Computed values

When the 193Ir Mössbauer effect in rhombohedral Mg₃IrZn₈ [R3m] is calculated with r²SCAN, the isomer shift against Ir metal (Ir) is -1.60 mm/s.
We ran r2SCAN+rVV10 on the 193Ir Mössbauer effect in tetragonal Sr₂IrN [I-42d] and found that its isomer shift against Ir metal (Ir) is 1.86 mm/s.